formula, system, functional, remark, result
polar o-phase (Pca21) Hf0.5Zr0.5O2 (001) film with 6 layers of metal ions and vacuum on both sides, "c as the polar axis, Hf layers alternating with Zr layers, 26 Å² surface cell with 1 H⁺ bound to the negative side and 1 OH⁻ to the positive side", r2SCAN+rVV10, not checked against measurements, "specific surface energy (mean of both faces, relative to the crystal and free H2O at 0 K) 1.47 J/m²; energy above the monoclinic bulk (space group P21/c), with H2O referenced to the free molecule at 0 K 444.2 meV per cation; parent-crystal ΔE vs. bulk monoclinic (P21/c) 39.3 meV per cation"
freestanding (110)-oriented tetragonal ZrO2 (P42/nmc) thin film with a thickness of 8 cation layers, "each surface loses 2 O per 26 Å² cell and gains 2 F per O lost, hkl referred to a 3.6 × 3.6 × 5.2 Å cell", LDA on r2SCAN+rVV10 geometries, not checked against measurements; it may have no barrier to the lower form; only metastable, "specific surface energy (mean of both faces, relative to the crystal and free HF and H2O at 0 K) -1.39 J/m²; energy measured from bulk monoclinic (P21/c) and reservoirs of free HF and H2O at 0 K -232.9 meV per cation; surface reaction energy for HF on the bare film, per O swapped for 2 F with H2O eliminated (negative if downhill) -2.869 eV; absolute vacuum-level difference between the two surfaces 0.00 eV"
polar o-phase (Pca21) HfO2 (111) film with 4 layers of metal ions and vacuum on both sides, "P ∥ c, OH⁻(ads) on the P+ face and H⁺(ads) on the P− face, 1 of each per 45 Å² cell", r2SCAN on r2SCAN+rVV10 geometries, not checked against measurements, "specific surface energy (mean of both faces, relative to the crystal and free H2O at 0 K) 1.06 J/m²; energy above the monoclinic bulk (space group P21/c), with H2O referenced to the free molecule at 0 K 433.0 meV per cation; parent-crystal ΔE vs. bulk monoclinic (P21/c) 61.7 meV per cation; total-energy change per pair of compensating surface charges, relative to the bare film, with H2O consumed (negative if favored) -2.274 eV"